According to binary-encounter-Bethe (BEB) theory on Hartree-Fock orbitals with an ωB97M-V threshold, gaseous CoH(CO)3 (name: tricarbonylhydridocobalt) (remark: not checked against measurements; its ionization threshold is unsure; Hartree-Fock's electronic state may differ from DFT's) has a total electron ionization (EI) cross-section maximum of 11.4 Å² and an electron energy at which the ionization cross section peaks of 102 eV. According to binary-encounter-Bethe (BEB) theory on Hartree-Fock orbitals with an ωB97M-V threshold, gaseous Rh(hfac)(CO) (name: carbonyl(hexafluoroacetylacetonato)rhodium) (remark: not checked against measurements; Hartree-Fock's electronic state may differ from DFT's) has a total electron ionization (EI) cross-section maximum of 22.9 Å² and an electron energy at which the ionization cross section peaks of 105 eV. According to binary-encounter-Bethe (BEB) theory on Hartree-Fock orbitals with an ωB97M-V threshold, gaseous InFI (name: fluoroiodoindium) (remark: not checked against measurements) has a total electron ionization (EI) cross-section maximum of 9.57 Å² and an electron energy at which the ionization cross section peaks of 70 eV. At the binary-encounter-Bethe (BEB) theory on Hartree-Fock orbitals with an ωB97M-V threshold level, gaseous ScCp (name: (cyclopentadienyl)scandium) (remark: not checked against measurements; Hartree-Fock's electronic state may differ from DFT's) shows a total electron ionization (EI) cross-section maximum of 15.6 Å² and an electron energy at which the ionization cross section peaks of 64 eV. At the binary-encounter-Bethe (BEB) theory on Hartree-Fock orbitals with an ωB97M-V threshold level, gaseous SbMe2(iPr) (name: isopropyldimethylantimony) (remark: not checked against measurements) shows a total electron ionization (EI) cross-section maximum of 18.8 Å² and an electron energy at which the ionization cross section peaks of 68 eV. At the binary-encounter-Bethe (BEB) theory on Hartree-Fock orbitals with an ωB97M-V threshold level, gaseous MoOF3 (name: trifluorooxomolybdenum) (remark: not checked against measurements; Hartree-Fock's electronic state may differ from DFT's) shows a total electron ionization (EI) cross-section maximum of 7.41 Å² and an electron energy at which the ionization cross section peaks of 118 eV. At the binary-encounter-Bethe (BEB) theory on Hartree-Fock orbitals with an ωB97M-V threshold level, gaseous SiMe2(SH) (name: dimethyl(sulfanyl)silicon) (remark: not checked against measurements) shows a total electron ionization (EI) cross-section maximum of 13.3 Å² and an electron energy at which the ionization cross section peaks of 65 eV. According to binary-encounter-Bethe (BEB) theory on Hartree-Fock orbitals with an ωB97M-V threshold, gaseous BeF (name: beryllium monofluoride) (remark: not checked against measurements) has a total electron ionization (EI) cross-section maximum of 2.82 Å² and an electron energy at which the ionization cross section peaks of 80 eV. According to binary-encounter-Bethe (BEB) theory on Hartree-Fock orbitals with an ωB97M-V threshold, gaseous InMe(NiPr2) (name: (diisopropylamido)(methyl)indium) (remark: not checked against measurements) has a total electron ionization (EI) cross-section maximum of 25.3 Å² and an electron energy at which the ionization cross section peaks of 75 eV. According to binary-encounter-Bethe (BEB) theory on Hartree-Fock orbitals with an ωB97M-V threshold, gaseous GaMeI2 (name: diiodo(methyl)gallium) (remark: not checked against measurements) has a total electron ionization (EI) cross-section maximum of 16.0 Å² and an electron energy at which the ionization cross section peaks of 60 eV. At the binary-encounter-Bethe (BEB) theory on Hartree-Fock orbitals with an ωB97M-V threshold level, gaseous P(SH)3 (name: tris(sulfanyl)phosphine) (remark: not checked against measurements) shows a total electron ionization (EI) cross-section maximum of 15.2 Å² and an electron energy at which the ionization cross section peaks of 62 eV. According to binary-encounter-Bethe (BEB) theory on Hartree-Fock orbitals with an ωB97M-V threshold, gaseous In(acac)3 (name: tris(acetylacetonato)indium) (remark: not checked against measurements) has a total electron ionization (EI) cross-section maximum of 45.2 Å² and an electron energy at which the ionization cross section peaks of 84 eV. According to binary-encounter-Bethe (BEB) theory on Hartree-Fock orbitals with an ωB97M-V threshold, gaseous WI6 (name: tungsten hexaiodide) (remark: not checked against measurements; Hartree-Fock's electronic state may differ from DFT's) has a total electron ionization (EI) cross-section maximum of 35.9 Å² and an electron energy at which the ionization cross section peaks of 54 eV. According to binary-encounter-Bethe (BEB) theory on Hartree-Fock orbitals with an ωB97M-V threshold, gaseous ZrF4(thf) (name: tetrafluoro(tetrahydrofuran)zirconium) (remark: not checked against measurements; Hartree-Fock's electronic state may differ from DFT's) has a total electron ionization (EI) cross-section maximum of 17.0 Å² and an electron energy at which the ionization cross section peaks of 101 eV. According to binary-encounter-Bethe (BEB) theory on Hartree-Fock orbitals with an ωB97M-V threshold, gaseous Si(SiMe3)Cl3 (name: trichloro(trimethylsilyl)silane) (remark: not checked against measurements) has a total electron ionization (EI) cross-section maximum of 23.1 Å² and an electron energy at which the ionization cross section peaks of 70 eV. According to binary-encounter-Bethe (BEB) theory on Hartree-Fock orbitals with an ωB97M-V threshold, gaseous SiMe(OH)3 (name: trihydroxy(methyl)silane) (remark: not checked against measurements) has a total electron ionization (EI) cross-section maximum of 10.3 Å² and an electron energy at which the ionization cross section peaks of 88 eV. According to binary-encounter-Bethe (BEB) theory on Hartree-Fock orbitals with an ωB97M-V threshold, gaseous AlMe(NMe3) (name: methyl(trimethylamine)aluminium) (remark: not checked against measurements) has a total electron ionization (EI) cross-section maximum of 17.5 Å² and an electron energy at which the ionization cross section peaks of 66 eV. According to binary-encounter-Bethe (BEB) theory on Hartree-Fock orbitals with an ωB97M-V threshold, gaseous Cu(OH) (name: hydroxocopper) (remark: not checked against measurements; Hartree-Fock's electronic state may differ from DFT's) has a total electron ionization (EI) cross-section maximum of 5.43 Å² and an electron energy at which the ionization cross section peaks of 114 eV. According to binary-encounter-Bethe (BEB) theory on Hartree-Fock orbitals with an ωB97M-V threshold, gaseous Ga(allyl)Me2 (name: (allyl)dimethylgallium) (remark: not checked against measurements) has a total electron ionization (EI) cross-section maximum of 16.4 Å² and an electron energy at which the ionization cross section peaks of 74 eV. According to binary-encounter-Bethe (BEB) theory on Hartree-Fock orbitals with an ωB97M-V threshold, gaseous Zn(NEtMe)2 (name: bis(ethylmethylamido)zinc) (remark: not checked against measurements) has a total electron ionization (EI) cross-section maximum of 23.8 Å² and an electron energy at which the ionization cross section peaks of 78 eV. According to binary-encounter-Bethe (BEB) theory on Hartree-Fock orbitals with an ωB97M-V threshold, gaseous WF (name: tungsten monofluoride) (remark: not checked against measurements; its ionization threshold is unsure; Hartree-Fock's electronic state may differ from DFT's) has a total electron ionization (EI) cross-section maximum of 6.64 Å² and an electron energy at which the ionization cross section peaks of 73 eV. According to binary-encounter-Bethe (BEB) theory on Hartree-Fock orbitals with an ωB97M-V threshold, gaseous Co(CO)3(NO) (name: tricarbonyl(nitrosyl)cobalt) (remark: not checked against measurements; its ionization threshold is unsure; Hartree-Fock's electronic state may differ from DFT's; spin-contaminated) has a total electron ionization (EI) cross-section maximum of 12.3 Å² and an electron energy at which the ionization cross section peaks of 108 eV. According to binary-encounter-Bethe (BEB) theory on Hartree-Fock orbitals with an ωB97M-V threshold, gaseous FeOCl2 (name: dichlorooxoiron) (remark: not checked against measurements; its ionization threshold is unsure; Hartree-Fock's electronic state may differ from DFT's) has a total electron ionization (EI) cross-section maximum of 9.52 Å² and an electron energy at which the ionization cross section peaks of 81 eV. According to binary-encounter-Bethe (BEB) theory on Hartree-Fock orbitals with an ωB97M-V threshold, gaseous GeEt2Cl2 (name: dichlorodiethylgermane) (remark: not checked against measurements) has a total electron ionization (EI) cross-section maximum of 19.9 Å² and an electron energy at which the ionization cross section peaks of 72 eV. According to binary-encounter-Bethe (BEB) theory on Hartree-Fock orbitals with an ωB97M-V threshold, gaseous IrCl(CO) (name: carbonylchloroiridium) (remark: not checked against measurements; Hartree-Fock's electronic state may differ from DFT's) has a total electron ionization (EI) cross-section maximum of 11.2 Å² and an electron energy at which the ionization cross section peaks of 78 eV. At the binary-encounter-Bethe (BEB) theory on Hartree-Fock orbitals with an ωB97M-V threshold level, gaseous Pd(allyl)(OH) (name: (allyl)(hydroxo)palladium) (remark: not checked against measurements; Hartree-Fock's electronic state may differ from DFT's) shows a total electron ionization (EI) cross-section maximum of 14.1 Å² and an electron energy at which the ionization cross section peaks of 84 eV. At the binary-encounter-Bethe (BEB) theory on Hartree-Fock orbitals with an ωB97M-V threshold level, gaseous VCl3(NCO) (name: trichloro(isocyanato)vanadium) (remark: not checked against measurements; Hartree-Fock's electronic state may differ from DFT's) shows a total electron ionization (EI) cross-section maximum of 15.1 Å² and an electron energy at which the ionization cross section peaks of 82 eV. According to binary-encounter-Bethe (BEB) theory on Hartree-Fock orbitals with an ωB97M-V threshold, gaseous Mo(PhEt) (name: (ethylbenzene)molybdenum) (remark: not checked against measurements; Hartree-Fock's electronic state may differ from DFT's) has a total electron ionization (EI) cross-section maximum of 27.9 Å² and an electron energy at which the ionization cross section peaks of 66 eV. According to binary-encounter-Bethe (BEB) theory on Hartree-Fock orbitals with an ωB97M-V threshold, gaseous Mo(PhEt)(CO)3 (name: tricarbonyl(ethylbenzene)molybdenum) (remark: not checked against measurements; Hartree-Fock's electronic state may differ from DFT's) has a total electron ionization (EI) cross-section maximum of 30.4 Å² and an electron energy at which the ionization cross section peaks of 80 eV. At the binary-encounter-Bethe (BEB) theory on Hartree-Fock orbitals with an ωB97M-V threshold level, gaseous IrFCl (name: chlorofluoroiridium) (remark: not checked against measurements; Hartree-Fock's electronic state may differ from DFT's) shows a total electron ionization (EI) cross-section maximum of 8.40 Å² and an electron energy at which the ionization cross section peaks of 86 eV. According to binary-encounter-Bethe (BEB) theory on Hartree-Fock orbitals with an ωB97M-V threshold, gaseous MgCl(SMe) (name: chloro(methanethiolato)magnesium) (remark: not checked against measurements) has a total electron ionization (EI) cross-section maximum of 12.7 Å² and an electron energy at which the ionization cross section peaks of 62 eV. At the binary-encounter-Bethe (BEB) theory on Hartree-Fock orbitals with an ωB97M-V threshold level, gaseous SiH3Me (name: methylsilane) (remark: not checked against measurements) shows a total electron ionization (EI) cross-section maximum of 7.31 Å² and an electron energy at which the ionization cross section peaks of 66 eV.